When a neutral Si interstitial in NaY3SiS7 in P63 (24-atom cell, from the pure elements) is calculated with hybrid DFT (HSE06), the E_form is 3.77 eV.